Computed values

Task: estimate the HSE06 (relaxed in HSE06) result for F on O's site in amorphous InGaZnO4 of low density (5.24 g/cm³) (at an O site originally bonded to Ga at 1.83 Å, Zn at 1.98 Å, In at 2.05 Å) (remark: a learned potential made the glass; not checked against measurements; one site in one model).
Answer: energy change on filling the oxygen vacancy from ½F₂ (charge 0 before and +1 after, Fermi level at the conduction band edge, negative if favourable) -3.61 eV

Task: estimate the HISS result for the N_O defect in a-In-Zn-O (In/Zn = 1/3) (at an O site originally bonded to Zn at 2.02 Å, In at 2.11 Å, In at 2.11 Å, In at 2.45 Å) (remark: a learned potential made the glass; not checked against measurements, and a related check on crystals missed; one site in one model).
Answer: energy change on filling the oxygen vacancy from ½N₂ (charge 0 before and -1 after, Fermi level at the conduction band edge, negative if favourable) 0.15 eV and energy change on filling the oxygen vacancy from ½N₂ (charge +2 before and -1 after, Fermi level at the conduction band edge, negative if favourable) 0.60 eV

Q: What does HISS give for N occupying the oxygen site in amorphous 5:1:3 In-Ga-Zn oxide (at an O site originally bonded to Zn at 1.91 Å, Zn at 1.98 Å, In at 2.16 Å, In at 2.23 Å) (remark: a learned potential made the glass; not checked against measurements, and a related check on crystals missed; one site in one model)?
A: The energy change on filling the oxygen vacancy from ½N₂ (charge 0 before and -1 after, Fermi level at the conduction band edge, negative if favourable) is -0.69 eV and the energy change on filling the oxygen vacancy from ½N₂ (charge +2 before and -1 after, Fermi level at the conduction band edge, negative if favourable) is -0.73 eV.

Task: estimate the HSE06 (relaxed in HSE06) result for N occupying the oxygen site in amorphous 1:4:1 In-Ga-Zn oxide (at an O site originally bonded to Ga at 1.80 Å, Ga at 1.81 Å, Ga at 2.03 Å) (remark: a learned potential made the glass; not checked against measurements, and a related check on crystals missed; one site in one model).
Answer: energy change on filling the oxygen vacancy from ½N₂ (charge 0 before and -1 after, Fermi level at the conduction band edge, negative if favourable) 1.01 eV and energy change on filling the oxygen vacancy from ½N₂ (charge +2 before and -1 after, Fermi level at the conduction band edge, negative if favourable) -1.35 eV

Q: What does r2SCAN give for the N_O defect in a-In-Zn-O (In/Zn = 1/1) (at an O site originally bonded to Zn at 1.95 Å, In at 2.05 Å, In at 2.11 Å) (remark: a learned potential made the glass; not checked against measurements, and a related check on crystals missed; one site in one model)?
A: The energy change on filling the oxygen vacancy from ½N₂ (charge 0 before and -1 after, Fermi level at the conduction band edge, negative if favourable) is 0.81 eV and the energy change on filling the oxygen vacancy from ½N₂ (charge +2 before and -1 after, Fermi level at the conduction band edge, negative if favourable) is 1.31 eV.

Q: What does DD-PBE0 give for the Cl_O defect in a-Ga-Zn-O (Ga/Zn = 1/5) (at an O site originally bonded to Zn at 1.96 Å, Zn at 2.00 Å, Zn at 2.02 Å, Zn at 2.03 Å) (remark: a learned potential made the glass; not checked against measurements; one site in one model)?
A: The energy change on filling the oxygen vacancy from ½Cl₂ (charge 0 before and +1 after, Fermi level at the conduction band edge, negative if favourable) is -1.70 eV and the energy change on filling the oxygen vacancy from ½Cl₂ (charge +2 before and +1 after, Fermi level at the conduction band edge, negative if favourable) is -3.81 eV.

Q: What does DD-PBE0 give for the Cl_O defect in a-Ga-Zn-O (Ga/Zn = 2/1) (at an O site originally bonded to Ga at 1.85 Å, Ga at 2.03 Å, Zn at 2.12 Å, Zn at 2.15 Å) (remark: a learned potential made the glass; not checked against measurements; one site in one model)?
A: The energy change on filling the oxygen vacancy from ½Cl₂ (charge 0 before and +1 after, Fermi level at the conduction band edge, negative if favourable) is -1.30 eV and the energy change on filling the oxygen vacancy from ½Cl₂ (charge +2 before and +1 after, Fermi level at the conduction band edge, negative if favourable) is -3.03 eV.

Q: What does HISS give for F occupying the oxygen site in amorphous 1:1:2 In-Ga-Zn oxide (at an O site originally bonded to Ga at 1.80 Å, Ga at 1.88 Å, Zn at 1.96 Å) (remark: a learned potential made the glass; not checked against measurements; one site in one model)?
A: The energy change on filling the oxygen vacancy from ½F₂ (charge 0 before and +1 after, Fermi level at the conduction band edge, negative if favourable) is -3.97 eV and the energy change on filling the oxygen vacancy from ½F₂ (charge +2 before and +1 after, Fermi level at the conduction band edge, negative if favourable) is -4.56 eV.

Task: estimate the DD-PBE0 result for N occupying the oxygen site in amorphous 2:3:1 In-Ga-Zn oxide (at an O site originally bonded to Ga at 1.95 Å, Ga at 2.12 Å, In at 2.13 Å, In at 2.30 Å) (remark: a learned potential made the glass; not checked against measurements, and a related check on crystals missed; one site in one model).
Answer: energy change on filling the oxygen vacancy from ½N₂ (charge 0 before and -1 after, Fermi level at the conduction band edge, negative if favourable) -0.80 eV and energy change on filling the oxygen vacancy from ½N₂ (charge +2 before and -1 after, Fermi level at the conduction band edge, negative if favourable) -1.99 eV

Q: What does HSE06 give for F occupying the oxygen site in amorphous 1:3:6 In-Ga-Zn oxide (mean over sites) (remark: a learned potential made the glass; not checked against measurements)?
A: The energy change on filling the oxygen vacancy from ½F₂ (charge 0 before and +1 after, Fermi level at the conduction band edge, negative if favourable) is -4.12 eV and the energy change on filling the oxygen vacancy from ½F₂ (charge +2 before and +1 after, Fermi level at the conduction band edge, negative if favourable) is -4.60 eV.

Q: What does r2SCAN give for the N_O defect in a-In-Ga-O (In/Ga = 1/1) (mean over sites) (remark: a learned potential made the glass; not checked against measurements, and a related check on crystals missed)?
A: The energy change on filling the oxygen vacancy from ½N₂ (charge 0 before and -1 after, Fermi level at the conduction band edge, negative if favourable) is 0.40 eV and the energy change on filling the oxygen vacancy from ½N₂ (charge +2 before and -1 after, Fermi level at the conduction band edge, negative if favourable) is 0.66 eV.

Q: What does HSE06 (relaxed in HSE06) give for F_O in a-Ga₂O₃ (at an O site originally bonded to Ga at 1.85 Å, Ga at 1.85 Å, Ga at 1.96 Å) (remark: a learned potential made the glass; not checked against measurements; one site in one model)?
A: The energy change on filling the oxygen vacancy from ½F₂ (charge 0 before and +1 after, Fermi level at the conduction band edge, negative if favourable) is -3.96 eV and the energy change on filling the oxygen vacancy from ½F₂ (charge +2 before and +1 after, Fermi level at the conduction band edge, negative if favourable) is -5.35 eV.

Task: estimate the r2SCAN result for N occupying the oxygen site in amorphous 2:1:3 In-Ga-Zn oxide (mean over sites) (remark: a learned potential made the glass; not checked against measurements, and a related check on crystals missed; the sites that gave a value needn't be typical).
Answer: energy change on filling the oxygen vacancy from ½N₂ (charge 0 before and -1 after, Fermi level at the conduction band edge, negative if favourable) 0.85 eV and energy change on filling the oxygen vacancy from ½N₂ (charge +2 before and -1 after, Fermi level at the conduction band edge, negative if favourable) 1.48 eV

Task: estimate the DD-PBE0 result for the N_O defect in a-In-Zn-O (In/Zn = 1/2) (at an O site originally bonded to Zn at 1.88 Å, In at 2.03 Å, In at 2.05 Å) (remark: a learned potential made the glass; not checked against measurements, and a related check on crystals missed; one site in one model).
Answer: energy change on filling the oxygen vacancy from ½N₂ (charge 0 before and -1 after, Fermi level at the conduction band edge, negative if favourable) 0.76 eV and energy change on filling the oxygen vacancy from ½N₂ (charge +2 before and -1 after, Fermi level at the conduction band edge, negative if favourable) -0.90 eV

Task: estimate the r2SCAN result for the F_O defect in a-Ga-Zn-O (Ga/Zn = 5/1) (at an O site originally bonded to Ga at 1.83 Å, Ga at 1.84 Å, Ga at 1.92 Å) (remark: a learned potential made the glass; not checked against measurements; one site in one model).
Answer: energy change on filling the oxygen vacancy from ½F₂ (charge 0 before and +1 after, Fermi level at the conduction band edge, negative if favourable) -2.94 eV and energy change on filling the oxygen vacancy from ½F₂ (charge +2 before and +1 after, Fermi level at the conduction band edge, negative if favourable) -4.94 eV

Q: What does HSE06 (relaxed in HSE06) give for F occupying the oxygen site in amorphous 3:1:1 In-Ga-Zn oxide (at an O site originally bonded to Zn at 1.96 Å, Zn at 2.06 Å, In at 2.08 Å, Zn at 2.14 Å) (remark: a learned potential made the glass; not checked against measurements; one site in one model)?
A: The energy change on filling the oxygen vacancy from ½F₂ (charge 0 before and +1 after, Fermi level at the conduction band edge, negative if favourable) is -4.36 eV and the energy change on filling the oxygen vacancy from ½F₂ (charge +2 before and +1 after, Fermi level at the conduction band edge, negative if favourable) is -4.35 eV.